Calculated properties

Crystal	Symmetry	Method	Result
C2S2Cl4	P2_1/c, #14	r²SCAN+rVV10	electron DOS mass m_de 5.5 m₀; N_C (300 K) 3.2e+20 per cm³; energy offset of the second conduction band from the first 0.00 eV; effective hole mass 21 m₀; hole DOS effective mass 21 m₀; effective density of states at the valence band edge at room temperature 2.4e+21 per cm³
Cs3Sr(AsO4)2	C2/m	r²SCAN	electron DOS mass m_de 4.6 m₀; N_C (300 K) 2.5e+20 per cm³; energy separation to the next conduction band of the same spin 3.93 eV; energy offset to the CBM of the other spin channel 3.71 eV; effective hole mass 7.0 m₀; hole DOS effective mass 5.9 m₀
Na2VCl4	Cmmm	r²SCAN+U	electron DOS mass m_de 5.7 m₀; N_C (300 K) 3.4e+20 per cm³; energy separation to the next conduction band of the same spin 0.11 eV; effective hole mass 26 m₀; hole DOS effective mass 22 m₀; effective density of states at the valence band edge at room temperature 2.6e+21 per cm³
Pb3P4O13	P-1, #2	r²SCAN	electron DOS mass m_de 0.91 m₀; N_C (300 K) 2.2e+19 per cm³; energy offset of the second conduction band from the first 0.34 eV; effective hole mass 4.4 m₀; hole DOS effective mass 5.9 m₀; effective density of states at the valence band edge at room temperature 3.6e+20 per cm³
Rb4BiPu3Se8	R-3m, #166	r²SCAN+rVV10	electron DOS mass m_de 16 m₀; N_C (300 K) 1.6e+21 per cm³; energy separation to the next conduction band of the same spin 0.00 eV; energy offset to the CBM of the other spin channel 0.66 eV; hole DOS effective mass 22 m₀; effective density of states at the valence band edge at room temperature 2.5e+21 per cm³
Fr2InGaI6	Fm-3m	r²SCAN+rVV10	electron DOS mass m_de 0.49 m₀; N_C (300 K) 8.7e+18 per cm³; energy offset of the second conduction band from the first 3.95 eV; effective hole mass 0.42 m₀; hole DOS effective mass 3.3 m₀; effective density of states at the valence band edge at room temperature 1.5e+20 per cm³
Cs4PaU3S12	Im-3m	r²SCAN+rVV10	electron DOS mass m_de 7.4 m₀; N_C (300 K) 5e+20 per cm³; energy separation to the next conduction band of the same spin 0.00 eV; effective hole mass 0.63 m₀; hole DOS effective mass 2.9 m₀; effective density of states at the valence band edge at room temperature 1.3e+20 per cm³
YHBrCl	R3m, #160	r²SCAN+rVV10	electron DOS mass m_de 5.8 m₀; N_C (300 K) 3.5e+20 per cm³; energy offset of the second conduction band from the first 0.00 eV; effective hole mass 1.6 m₀; hole DOS effective mass 2.5 m₀; effective density of states at the valence band edge at room temperature 9.9e+19 per cm³
BaTi6O12	P-1, #2	r²SCAN+U	electron DOS mass m_de 3.7 m₀; N_C (300 K) 1.8e+20 per cm³; energy separation to the next conduction band of the same spin 0.04 eV; energy offset to the CBM of the other spin channel 0.09 eV; effective hole mass 7.8 m₀; hole DOS effective mass 7.1 m₀
Cu6CrO8	Pm-3	r²SCAN+U	electron DOS mass m_de 1.4 m₀; N_C (300 K) 4e+19 per cm³; energy separation to the next conduction band of the same spin 0.52 eV; effective hole mass 2.1 m₀; hole DOS effective mass 4.2 m₀; effective density of states at the valence band edge at room temperature 2.1e+20 per cm³
Na3InCr2S6	C2/m, #12	r²SCAN	electron DOS mass m_de 3.4 m₀; N_C (300 K) 1.5e+20 per cm³; energy separation to the next conduction band of the same spin 0.01 eV; energy offset to the CBM of the other spin channel 0.12 eV; effective hole mass 1.5 m₀; hole DOS effective mass 1.5 m₀
Ca3Mn2O6	I4/mmm, #139	r²SCAN+U	electron DOS mass m_de 2.5 m₀; N_C (300 K) 1e+20 per cm³; energy separation to the next conduction band of the same spin 0.02 eV; effective hole mass 2.6 m₀; hole DOS effective mass 4.7 m₀; effective density of states at the valence band edge at room temperature 2.5e+20 per cm³
C16H17N5O2	Cc, #9	r²SCAN+rVV10	electron DOS mass m_de 5.5 m₀; N_C (300 K) 3.2e+20 per cm³; energy offset of the second conduction band from the first 0.00 eV; effective hole mass 18 m₀; hole DOS effective mass 15 m₀; effective density of states at the valence band edge at room temperature 1.5e+21 per cm³
SrMg14CoO16	Pmmm, #47	r²SCAN+U	electron DOS mass m_de 17 m₀; N_C (300 K) 1.8e+21 per cm³; energy separation to the next conduction band of the same spin 0.41 eV; effective hole mass 6.4 m₀; hole DOS effective mass 12 m₀; effective density of states at the valence band edge at room temperature 1e+21 per cm³
C11H9AgClN3S	P-1, #2	r²SCAN+rVV10	electron DOS mass m_de 11 m₀; N_C (300 K) 8.7e+20 per cm³; energy offset of the second conduction band from the first 0.01 eV; effective hole mass 13 m₀; hole DOS effective mass 9.1 m₀; effective density of states at the valence band edge at room temperature 6.9e+20 per cm³
stannite Cu2HgSnTe4	-	HSE06 with spin–orbit coupling	electron DOS mass m_de 0.27 m₀; N_C (300 K) 3.5e+18 per cm³; effective hole mass 0.38 m₀; hole DOS effective mass 0.28 m₀; effective density of states at the valence band edge at room temperature 3.6e+18 per cm³